Computed values

r²SCAN run on tetragonal Au2Cs4Pt (I-42d, tetragonal) (remark: with spin-orbit coupling) finished: formation energy ΔEcp relative to the most competing phases = 71 meV/atom
HSE run on tetragonal scheelite BiVO4 (I41/a) finished: calculated minimum direct band gap = 3.37 eV, calculated fundamental gap including spin–orbit effects = 3.10 eV